Calculated properties

Crystal  Space group  Method  Density [g/cm³]
Ba4Ti2IrO10  Cmce  r²SCAN  6.53
Gd4BC2Br3  P2_1/m, no. 11  r²SCAN  7.01
Mo4FeMg3Sr8O24  C2/m, no. 12  r2SCAN+U  5.37
Bi2RhSc  P4/nmm, no. 129  r²SCAN  10.2